crystal	symmetry	case	method	near-Fermi-level density of states (DOS, window half-width ≈ 0.2 eV) [states/eV per atom]	strain energy per atom [meV per atom]	uniaxial stress σ (positive in tension) [GPa]
Ni3Sn2Bi2	Cm	under uniaxial strain of +1% in the [100] direction	DFT-PBE	0.523	0.524	0.990